Calculations on the Fe<sub>3</sub>Bi (10-10) surface in P6<sub>3</sub>/mmc, #194 with r2SCAN yield a surface energy of 0.65 J/m2.
Calculations on the NbWB<sub>2</sub> (107) surface in I4<sub>1</sub>md, #109 with r2SCAN yield a surface energy of 3.28 J/m2.
With r2SCAN+U, we obtain for the (011) surface of MnFeF5 in P21/c a surface energy of 0.55 J/m2.
Calculations on the La<sub>3</sub>Pt<sub>2</sub>Au<sub>3</sub>Bi (10-10) surface in P-62m, #189 with PBEsol yield a surface energy of 0.91 J/m2.
With r2SCAN+rVV10, we obtain for the (100) surface of HgZn2In4Se9 in P1 a surface energy of 0.55 J/m2.
With r2SCAN, we obtain for the Ba<sub>2</sub>PI (10-17) surface in R-3m, #166 a surface energy of 0.35 J/m2.
With r2SCAN+rVV10, we obtain for the half-Heusler VNiSb (331) surface a surface energy of 1.57 J/m2.
Calculations on the Mg<sub>3</sub>Be<sub>2</sub>(CN<sub>2</sub>)<sub>5</sub> (113) surface in C2/m, #12 with r2SCAN (remark: may be polar) yield a surface energy of 0.52 J/m2.
Calculations on the LaAg<sub>3</sub>Sc<sub>2</sub>O<sub>6</sub> (21-30) surface in P6<sub>3</sub>/mcm, #193 with r2SCAN yield a surface energy of 0.82 J/m2.
Calculations on the LiLa<sub>3</sub>HfTiO<sub>9</sub> (001) surface in P2<sub>1</sub>/c, #14 with r2SCAN yield a surface energy of 1.27 J/m2.
Calculations on the (010) surface of BeZnP2 in Pca21 with r2SCAN yield a surface energy of 0.71 J/m2.
Calculations on the Fe<sub>3</sub>Ge (20-21) surface in P6<sub>3</sub>/mmc, #194 with r2SCAN yield a surface energy of 1.86 J/m2.
With r2SCAN, we obtain for the (211) surface of Ni2B in I4/mcm (no spin) a surface energy of 2.41 J/m2.
With r2SCAN, we obtain for the FeRu (0001) surface in R-3m, #166 a surface energy of 2.51 J/m2.
With r2SCAN, we obtain for the Mn<sub>3</sub>SiB (210) surface in Pm-3m, #221 a surface energy of 1.36 J/m2.
Calculations on the (211) surface of MnSc2S4 in Imma with r2SCAN yield a surface energy of 0.65 J/m2.
Calculations on the ZnInSbTe (0001) surface in P3m1, #156 with r2SCAN+rVV10 yield a surface energy of 0.26 J/m2.
Calculations on the Mn<sub>2</sub>Cu<sub>3</sub>Ga (10-17) surface in R-3m, #166 with r2SCAN yield a surface energy of 1.82 J/m2.
With PBEsol, we obtain for the (001) surface of CaCoN in P42/mmc a surface energy of 1.44 J/m2.
Calculations on the BiGaO<sub>3</sub> (31-1) surface in C2/c, #15 with r2SCAN yield a surface energy of 0.89 J/m2.
Calculations on the MgZr<sub>8</sub>Pb<sub>3</sub>C<sub>6</sub> (11-20) surface in P6<sub>3</sub>/mcm, #193 with r2SCAN yield a surface energy of 1.66 J/m2.
With r2SCAN, we obtain for the HfNiSi (210) surface in Pnma, #62 (no spin) a surface energy of 2.18 J/m2.
Calculations on the (101) surface of Mn4OsIr2Ga in I4/mmm with r2SCAN yield a surface energy of 1.98 J/m2.
Calculations on the orthorhombic CaNbO<sub>3</sub> (110) surface with r2SCAN yield a surface energy of 1.35 J/m2.
With r2SCAN+rVV10, we obtain for the (100) surface of K3TiTe3 in Cmce a surface energy of 0.20 J/m2.
Calculations on the Mg<sub>2</sub>HgCdTe<sub>4</sub> (100) surface in I-4, #82 with r2SCAN+rVV10 yield a surface energy of 0.56 J/m2.
With r2SCAN, we obtain for the ZnAl<sub>2</sub>S<sub>4</sub> (011) surface in P1, #1 a surface energy of 0.39 J/m2.
With r2SCAN, we obtain for the BeV<sub>2</sub>O<sub>6</sub> (100) surface in P4<sub>3</sub>2<sub>1</sub>2, #96 a surface energy of 0.48 J/m2.
With r2SCAN, we obtain for the (0001) surface of Be4SiC3 in R-3m a surface energy of 1.53 J/m2.
Calculations on the Ti<sub>4</sub>Mo<sub>2</sub>Fe<sub>7</sub> (11-26) surface in R-3m, #166 with r2SCAN yield a surface energy of 2.56 J/m2.
Calculations on the (001) surface of LiZn2InTe4 in I-42m with r2SCAN yield a surface energy of 0.39 J/m2.
With r2SCAN, we obtain for the MnPdPt (010) surface in Pmmm, #47 a surface energy of 1.92 J/m2.